DFT results

r²SCAN+U run on monoclinic MnO6Pd3 (P2/m, #10) finished: crystal density = 7.23 g/cm³, energy above the lowest-energy combination of other phases = 11 meV atom⁻¹, total DOS at the Fermi energy = 0.11 per eV per atom
r²SCAN+rVV10 run on RbGe3As3 (Pnma) finished: crystal density = 4.80 g/cm³, energy above the lowest-energy combination of other phases = -10 meV atom⁻¹, cohesive energy = 3.43 eV per atom
r2SCAN run on cubic Bi12O20Ru (I23, #197) finished: crystal density = 9.08 g/cm³, energy above the lowest-energy combination of other phases = 41 meV atom⁻¹, cohesive energy = 3.98 eV per atom
r2SCAN run on trigonal Al3O2Sc9 (P-3m1, #164) finished: crystal density = 3.36 g/cm³, energy above the lowest-energy combination of other phases = 18 meV atom⁻¹, cohesive energy = 4.95 eV per atom, total DOS at the Fermi energy = 0.62 per eV per atom